First-principles data

## BaTlBi in P3m1
HSE06 results
computed band gap: 0.80 eV

## Pd3ZnB in Cmmm
r2SCAN results
computed band gap: 0.00 eV

## Ta3SeBr4Cl3 in P3m1
HSE06 results
computed band gap: 1.64 eV

## Pt2Ni7Ca3 in R-3m
r2SCAN results
computed band gap: 0.00 eV